PBE predicts that a (110) slab of nickel (Ni) (about 9 Å thick, with Pd for the outermost Ni) has a magnetization M of 0.6 Bohr magnetons per atom.
PBE gives a (112̄0) slab of CaPbTe₂ (about 9 Å thick ({110} on the underlying cubic axes), with Se for the outermost Te) an IP of 4.6 eV.
HSE06@PBE gives the (0 1 0) facet of InGa₅P₆ (Cm, No. 8) (17.5 Å film) a theoretical E_g (direct) of 2.169 eV.
r2SCAN+rVV10 predicts that a Ge-on-Si substitution (Ge_{Si}) in LuRu₂Si₂ (I4/mmm, No. 139) (1 in 10) has a density of electronic states g(E) within roughly 0.4 eV on either side of the Fermi level of 0.431 states/eV per atom.
PET-OMAD-S+D3(BJ) (machine-learned potential) predicts that an isolated sheet of WMoSe₃Te (Pmn2₁, No. 31) (1 layer) has a ΔH_f of -0.3 eV atom⁻¹.
HSE06@PBE predicts that the (112̄0) facet of NaNCO (R3m, No. 160) (6.9 Å film) has a theoretical energy gap of 5.9 eV.
LDA gives PtPdAl₂ (P4/mmm, No. 123) a theoretical energy gap of 0.0 eV.
PBEsol gives the (101̄0) facet of HgZnSe₂ (P6₃mc, No. 186) (7.2 Å film) an IP of 5.3 eV.